DFT results

* IrNiGe2 (space group Pmn21), (100) surface, 5.4 Å film: LDA work function 4.96 eV
* TiSnS<sub>4</sub> (space group P2/m, no. 10), atomically thin sheet, 2 layers: PBE+D3(BJ) (remark: doubtful) work function 6.35 eV
* CoAgCu (space group I4mm), (110) surface, 7.4 Å film: LDA work function 4.86 eV
* CuZnO<sub>2</sub> (11-20) surface (space group P3m1, no. 156), 8.0 Å film: PBE+U work function 5.73 eV